Relaxed structures from a DFT study of interstitial Fe in SiC (P63mc); 4H polytype

They can include metastable forms, forms that only their symmetry keeps from distorting, and reference structures, such as a clean host or a free molecule. Many lattices were held, and may come from another functional. Learned potentials proposed many of the starting structures, and made any amorphous part.

A supercell with the defect (80 C, 1 Fe and 80 Si atoms, charge -2), relaxed in r2SCAN:
161
Lattice="-6.1558 10.6622 0 7.6948 -2.6655 -10.0772 -12.3116 -5.3311 0" pbc="T T T"
Si -6.155 -5.329 -10.071
Si -3.076 -5.31 -10.072
Si -0.002 -5.329 -10.07
Si -7.695 -2.666 -10.07
Si 1.538 -2.666 -10.069
Si -6.136 -0.01 -10.071
Si -0.018 -0.011 -10.069
Si 3.074 -0.001 -10.074
Si -4.616 2.663 -10.069
Si -1.54 2.663 -10.071
Fe -3.084 -1.778 -8.803
C -6.174 -5.348 -8.186
C -3.077 -5.347 -8.192
C -7.721 -2.672 -8.186
C 1.562 -2.672 -8.182
C 4.621 -2.672 -8.191
C -9.236 0.002 -8.192
C -6.172 0.009 -8.191
C 0.015 0.01 -8.187
C 3.075 -0.004 -8.186
C -10.77 2.667 -8.192
C -7.691 2.669 -8.189
C -4.62 2.683 -8.183
C -1.535 2.689 -8.185
C 1.53 2.668 -8.189
C -6.142 5.323 -8.184
C -3.075 5.333 -8.188
C 0.003 5.339 -8.193
C -4.727 -2.731 -8.138
C -1.429 -2.721 -8.139
C -3.072 0.125 -8.138
Si -4.62 -6.211 -7.565
Si -6.174 -3.563 -7.553
Si 0.013 -3.56 -7.55
Si -7.694 -0.895 -7.566
Si 1.535 -0.895 -7.56
Si 4.612 -0.896 -7.56
Si -9.229 1.781 -7.566
Si -6.15 1.779 -7.562
Si -3.079 1.793 -7.552
Si -0.012 1.78 -7.562
Si 3.064 1.776 -7.561
Si -7.69 4.449 -7.562
Si -4.619 4.442 -7.558
Si 1.539 4.444 -7.566
Si -1.536 4.45 -7.563
Si -3.07 7.106 -7.559
Si 0.006 7.112 -7.565
Si -3.08 -3.58 -7.536
Si -4.642 -0.875 -7.536
Si -1.516 -0.873 -7.534
C -7.701 -6.224 -5.663
C -9.244 -3.556 -5.663
C -6.18 -3.565 -5.652
C -10.774 -0.888 -5.673
C -7.693 -0.892 -5.671
C 1.535 -0.891 -5.66
C -12.31 1.78 -5.673
C -9.232 1.779 -5.673
C -6.155 1.779 -5.663
C -0.007 1.779 -5.663
C -7.695 4.446 -5.663
C -4.617 4.444 -5.66
C -1.541 4.448 -5.671
C -10.775 4.451 -5.671
C -3.073 7.107 -5.662
C -3.08 -3.556 -5.644
C -4.622 -0.885 -5.645
C -1.537 -0.885 -5.643
C -3.081 1.8 -5.65
C -6.137 7.098 -5.648
Si -4.626 -2.669 -5.051
Si -9.228 -0.002 -5.052
Si -3.08 0.008 -5.05
Si -10.77 2.675 -5.051
Si -6.161 -5.33 -5.038
Si -7.7 -2.669 -5.038
Si -1.533 -2.668 -5.049
Si -6.155 -0.001 -5.037
Si -0.005 0.001 -5.035
Si 3.074 -0.002 -5.039
Si -7.694 2.668 -5.044
Si -4.616 2.669 -5.034
Si -1.544 2.672 -5.037
Si 1.533 2.666 -5.043
Si -9.235 5.337 -5.037
Si -6.153 5.332 -5.034
Si -3.078 5.331 -5.04
Si -0.003 5.332 -5.05
Si -4.614 7.993 -5.035
Si -1.537 7.995 -5.041
C -10.774 -2.664 -3.157
C -7.698 -2.665 -3.151
C -4.621 -2.668 -3.15
C -12.317 -0.002 -3.178
C -9.229 -0.003 -3.179
C -13.849 2.665 -3.156
C -10.772 2.672 -3.179
C -7.696 2.665 -3.157
C -12.312 5.328 -3.15
C -3.08 5.33 -3.152
C -9.233 -5.331 -3.15
C -6.158 0 -3.149
C -3.078 0.003 -3.15
C 0.003 0.003 -3.146
C -4.621 2.666 -3.144
C -1.539 2.668 -3.15
C -9.234 5.329 -3.15
C -6.158 5.327 -3.144
C -7.692 7.996 -3.149
C -4.613 7.997 -3.145
Si -10.771 -4.438 -2.515
Si -7.692 -4.442 -2.516
Si -12.31 -1.772 -2.52
Si -9.236 -1.772 -2.521
Si -6.157 -1.777 -2.518
Si -3.079 -1.778 -2.526
Si -13.846 0.887 -2.521
Si -10.772 0.889 -2.541
Si -7.7 0.888 -2.52
Si -4.618 0.886 -2.518
Si -1.54 0.89 -2.518
Si -12.307 3.549 -2.52
Si -9.236 3.55 -2.521
Si -15.384 3.553 -2.514
Si -6.161 3.551 -2.512
Si -3.078 3.554 -2.516
Si -10.773 6.218 -2.518
Si -7.697 6.219 -2.518
Si -4.617 6.218 -2.516
Si -6.155 8.886 -2.519
C -10.769 0.89 -0.757
C -10.768 -4.436 -0.623
C -12.318 -1.79 -0.634
C -9.228 -1.788 -0.635
C -6.155 -1.777 -0.622
C -13.865 0.889 -0.635
C -7.679 0.89 -0.633
C -4.614 0.887 -0.622
C -1.539 0.887 -0.624
C -15.382 3.553 -0.622
C -12.317 3.564 -0.635
C -9.224 3.565 -0.635
C -6.161 3.55 -0.62
C -3.08 3.553 -0.622
C -13.847 6.221 -0.623
C -10.772 6.219 -0.622
C -7.695 6.223 -0.624
C -4.621 6.218 -0.623
C -9.233 8.884 -0.627
C -6.152 8.888 -0.624
Si -12.306 -5.325 -0.002
Si -12.332 -0.012 -0.012
Si -9.213 -0.011 -0.013
Si -3.077 -0.001 -0.002
Si -16.923 2.666 -0.002
Si -10.771 2.688 -0.013
Si -15.386 5.333 0
Si -6.161 5.328 0
Si -10.774 7.995 0.001
Si -7.693 7.998 -0.004
